Calculated properties

When an isolated slab of 4 cation layers cleaved from bulk rutile GeO₂ (P42/mnm) along the (110) plane (2×1 cell, with 2 HCl taken up on each face per 36 Å² cell) is calculated with r2SCAN+rVV10 (remark: not checked against measurements), the cation sublattice layer spacing L1–L2 (L1 at the surface, both faces averaged) is 3.121 angstrom and the cation sublattice layer spacing L2–L3 (L1 at the surface, both faces averaged) is 3.108 angstrom. We ran hybrid DFT (HSE06) on magnesium substituting for aluminum in θ-Al₂O₃ (space group No. 12) (charge +1, spin 1, on the Al site with 6 O at a mean 1.93 Å, about Cs symmetry, nucleus: Mg with 6 O at 1.94 to 2.12 Å, part of the defect, 2.11 Å from the atom with the most spin) and found that its e²qQ/h for ²⁵Mg is -10.2 MHz, its EFG asymmetry parameter η is 0.66, its ∫(ρ↑ − ρ↓) dV over the atom's Voronoi cell is -0.007 electrons, its s-projected spin magnetization within the atom's PAW sphere is -0.002 electrons, its p-projected spin magnetization within the atom's PAW sphere is -0.002 electrons and its d-orbital spin population in the atom's PAW sphere is -0.001 electrons. We ran r2SCAN+rVV10 on a free-standing (101) film of 8 cation layers cut from non-polar orthorhombic (Pbcn) Hf0.5Zr0.5O2 (indexed on a 4.9 × 5.7 × 5.2 Å cell, Hf and Zr in alternate planes, with 2 H2O taken up on each face per 41 Å² cell) (remark: not checked against measurements; the bare film is only metastable; it may have no barrier to the lower form; sensitive to the arrangement of H; only metastable) and found that its ionisation energy change ΔIE from the bare film (bulk band-edge reference, two-face average) is -0.27 eV. When an O atom (bonded to 3 Ga; 3.37 Å from the defect) at an O vacancy holding one H (charge +1; as H on metal; the missing O was bonded to 2 Ga and 1 Zn; nearest metals Ga at 1.8 Å, Ga at 1.9 Å, Zn at 2.6 Å, Zn at 2.9 Å and Ga at 3.3 Å) in amorphous gallium zinc oxide with an atomic Ga:Zn ratio of 1:1 is calculated with DFT (r2SCAN) (remark: such values missed their lab check; a learned potential made the glass), the ¹⁷O quadrupolar coupling constant C_Q is 5.38 MHz and the EFG asymmetry parameter η is 0.25.